DFT results

crystal  symmetry  system  theory  remark  result
CaF2  Fm-3m  Y on Ca's site, net spin 1 μB at charge 0 and 0 μB at charge -1, in a metastable form at charge -1  r2SCAN  one charge is never the lowest (negative U); one charge would lose its carrier to a band; from an extrapolated curve; such barriers missed their lab check, and real ones can be far lower  Marcus capture barrier (electron capture at charge 0) 0.49 eV
indium at the coincidence-lattice interface between the (110) face of Mo and the (001) face of TiN  -  one solute atom per 0.84 nm², matched at 12:10 surface cells, rotated by 26.2°, TiN strained by -1.9% and -4.1%  PBEsol  the same calculation in r2SCAN missed its lab check; an idealized interface, with no sites tried inside the TiN; the fracture surfaces are metastable  Rice-Wang change in the work of separation per solute atom (negative if embrittling) (solute on the Mo fracture surface) -2.06 eV